First-principles data

According to r2SCAN+rVV10, BL FeI2 has a work of separation of 0.219 J/m², a shear stiffness of 9.5 GPa/nm and a gap between the layers' outermost nuclei of 3.552 Å.

According to r2SCAN+rVV10, the NiSi2(110)/InGaSb2(100) [zincblende (110)] interface (remark: this method failed a lab check: work of separation) has a work of separation of 1.18 J/m².

According to r2SCAN+rVV10, the CuZn(110)–ZnO(11−20) interface (remark: this method failed a lab check: a work of adhesion's change between two substrates) has a work of separation of 1.28 J/m², a work of adhesion (at most twice the metal's surface energy) of 1.28 J/m² and a contact angle of 102 degrees.

At the r2SCAN+rVV10 level, the YSi(001)/hexagonal CdS(10-10) interface (remark: this method failed a lab check: work of separation) shows a work of separation of 1.09 J/m².

According to r2SCAN+rVV10, the MgSe(100)/rhombohedral BaTiO3(11-20) interface has a work of separation of 0.94 J/m², a shortest distance across of 2.02 Å and an interface dipole of 1.33 eV.

At the r2SCAN+rVV10 level, the Pt3Sn(111)–CaF2(111) interface (remark: this method failed a lab check: a work of adhesion's change between two substrates) shows a work of separation of 0.43 J/m², a work of adhesion (at most twice the metal's surface energy) of 0.43 J/m² and a contact angle of 138 degrees.

According to r2SCAN+rVV10, R-3m Sb(0001) on R-3m BaTiF6(11-20) (remark: this method failed a lab check: work of separation) has a work of separation of 0.20 J/m².

At the r2SCAN+rVV10 level, the Ti(0001)–NaF(001) interface (remark: this method failed a lab check: a work of adhesion's change between two substrates) shows a work of separation of 0.71 J/m², a work of adhesion (at most twice the metal's surface energy) of 0.71 J/m² and a contact angle of 135 degrees.

At the r2SCAN+rVV10 level, the InGaAs2(112) [zincblende (110)]/AlInP2(112) [zincblende (110)] interface shows a work of separation of 1.74 J/m², a shortest distance across of 2.38 Å and an interface dipole of -0.07 eV.

At the r2SCAN+rVV10 level, F-43m GaAs(110) on Pnma LaGaO3(100) shows a work of separation of 1.42 J/m², a shortest distance across of 1.97 Å and an interface dipole of 1.54 eV.

According to r2SCAN+rVV10, the Nb5Ge3(211)/CaF2(111) interface (remark: this method failed a lab check: work of separation) has a work of separation of 0.83 J/m².

According to r2SCAN+rVV10, the NbAs(101)/TiNb3O6(10-11) interface (remark: this method failed a lab check: work of separation) has a work of separation of 1.70 J/m².